The (0001) surface plane of trigonal VFe3Al2 intermetallic (P-3m1) was studied in RPBE, where its DFT (RPBE) adsorption energy for C* equals 1.55 eV, its DFT (RPBE) adsorption energy for O* equals -0.75 eV and its difference in energy of adsorption (C minus O) at the GGA-RPBE level equals 2.303 eV.